Simulation summary

| compound | functional | remark | result |
|---|---|---|---|
| C-doped Janus 2H-WSSe monolayer, C on the Se sublattice, free-standing | rev-vdW-DF2 | not checked against measurements | formation energy when neutral (from graphite and solid Se) 2.86 eV |
| an adatom of Cu on free-standing monolayer 2H-WS2 | r2SCAN+rVV10 | not checked against measurements | formation enthalpy of the neutral defect with respect to fcc Cu 2.68 eV |
| Ru on W's site beside a vacancy of Se in free-standing monolayer 2H-WSe2 | rev-vdW-DF2 | a lower bound, as the guest's own compounds aren't counted; not checked against measurements | formation enthalpy of the neutral defect, ΔH_f(q = 0), W-rich, Ru chemical potential set by hcp Ru 2.72 eV; formation enthalpy of the neutral defect, ΔH_f(q = 0), Se-rich, Ru chemical potential set by hcp Ru 1.98 eV |
| W_B in free-standing monolayer h-BN | HSE06 | depends on the cell's size; a lower bound, as the guest's own compounds aren't counted; not checked against measurements | E_f (q = 0, B-rich, μ_W = μ(bcc W)) 7.85 eV; E_f (q = 0, N-rich, μ_W = μ(bcc W)) 5.18 eV |
| N_Te defect in a free-standing 2H-MoTe2 monolayer | HSE06 | a lower bound, as the guest's own compounds aren't counted; not checked against measurements | defect formation energy in the neutral charge state, Mo-rich limit, N2 gas as the N reservoir 0.77 eV; defect formation energy in the neutral charge state, Te-rich limit, N2 gas as the N reservoir 1.27 eV |
| H_Se in free-standing monolayer 1T-SnSe2 | r2SCAN+rVV10 | depends on the cell's size; not checked against measurements | neutral-state formation energy with gaseous H2 and solid selenium as the reference phases 1.68 eV |
| iron interstitial embedded in the layer of an unsupported 1T-SnS2 monolayer | rev-vdW-DF2 | the same atoms are lower as another defect; not checked against measurements | neutral-state formation energy with body-centred cubic iron as the reference phase 1.29 eV |
| Ti_Mo + H adatom pair in a suspended 2H-MoSe2 monolayer | r2SCAN+rVV10 | the same atoms are lower as another defect; not checked against measurements | formation energy when neutral (from hcp Ti, H2 gas and bcc Mo) 0.04 eV |
| intralayer interstitial Cu_i in unsupported monolayer InSe | rev-vdW-DF2 | depends on the cell's size; the same atoms are lower as another defect; its spin or shape changed in this method; not checked against measurements | formation enthalpy of the neutral defect with respect to fcc Cu 1.46 eV |
| Te_Se in free-standing monolayer 1T-PtSe2 | HSE06 | a hybrid suits the metal reservoir poorly; not checked against measurements | E_form of the neutral defect relative to elemental solid Te and solid Se 0.14 eV |
| chlorine occupying one sulfur site in a single layer of 2H-MoS2 in vacuum with both in-plane lattice constants expanded by 2% | r2SCAN+rVV10 | not checked against measurements | formation energy in the neutral charge state with gas-phase Cl2 and α-S as references 0.87 eV |
| O on an outer site of S in free-standing monolayer TiS3 | rev-vdW-DF2 | not checked against measurements | formation energy in the neutral charge state with gas-phase O2 and α-S as references -1.37 eV |
| Cu_Zr in free-standing monolayer 1T-ZrS2 | r2SCAN+rVV10 | a lower bound, as the guest's own compounds aren't counted; not checked against measurements | defect formation energy in the neutral charge state, Zr-rich limit, bulk fcc Cu as the Cu reservoir 6.87 eV; defect formation energy in the neutral charge state, S-rich limit, bulk fcc Cu as the Cu reservoir 1.68 eV |
| P on Se's site in free-standing monolayer GaSe | HSE06 | not checked against measurements | formation energy when neutral (from black P and solid Se) 1.86 eV |
| free-standing pentagonal PdS2 ML with Cl on one S site | r2SCAN+rVV10 | a lower bound, as the guest's own compounds aren't counted; not checked against measurements | defect formation energy in the neutral charge state, S-rich limit, Cl2 gas as the Cl reservoir 0.35 eV; defect formation energy in the neutral charge state, Pd-rich limit, Cl2 gas as the Cl reservoir 0.03 eV |
| Se_Hf in free-standing monolayer 1T-HfSe2 | HSE06 | depends on the cell's size; not checked against measurements | formation energy when neutral (from solid Se and hcp Hf) 5.59 eV; defect formation energy in the neutral charge state, Hf-rich limit 7.91 eV; defect formation energy in the neutral charge state, Se-rich limit 0.94 eV |
| P_Se point defect in unsupported puckered 2D GeSe | HSE06 | a lower bound, as the guest's own compounds aren't counted; not checked against measurements | neutral formation energy, Ge-rich, with P from black P 1.23 eV; neutral formation energy, Se-rich, with P from black P 1.59 eV |
| Rh on Pt's site in free-standing monolayer 1T-PtS2 | rev-vdW-DF2 | a lower bound, as the guest's own compounds aren't counted; not checked against measurements | defect formation energy in the neutral charge state, Pt-rich limit, bulk fcc Rh as the Rh reservoir 0.63 eV; defect formation energy in the neutral charge state, S-rich limit, bulk fcc Rh as the Rh reservoir -0.36 eV |
| N on O's site in free-standing monolayer SnO | rev-vdW-DF2 | a lower bound, as the guest's own compounds aren't counted; not checked against measurements | defect formation energy in the neutral charge state, Sn-rich limit, N2 gas as the N reservoir 1.54 eV; defect formation energy in the neutral charge state, O-rich limit, N2 gas as the N reservoir 4.16 eV |
| Al_ad on free-standing ML GaS | r2SCAN+rVV10 | not checked against measurements | formation enthalpy of the neutral defect with respect to fcc Al 2.93 eV |
| extra Al atom on the surface of free-standing pentagonal monolayer PdSe2 | HSE06 | depends on the cell's size; a hybrid suits the metal reservoir poorly; not checked against measurements | formation enthalpy of the neutral defect with respect to fcc Al 0.09 eV |
| single Cl atom adsorbed on free-standing puckered SnSe monolayer | r2SCAN+rVV10 | not checked against measurements | formation energy of the neutral defect relative to gas-phase Cl2 -1.10 eV |
| complex of two neighboring same-plane S vacancies in a suspended monolayer of puckered GeS | r2SCAN+rVV10 | the same atoms are lower as another defect; not checked against measurements | formation energy in the 0 charge state from α-S 3.92 eV; defect formation energy in the neutral charge state, Ge-rich limit 3.27 eV; defect formation energy in the neutral charge state, S-rich limit 3.92 eV |
| P on Sb's site in free-standing monolayer antimonene (buckled honeycomb) | r2SCAN+rVV10 | not checked against measurements | formation energy when neutral (from black P and solid Sb) 0.20 eV; formation energy when neutral (with Sb from the monolayer itself and the rest from the elements) 0.39 eV |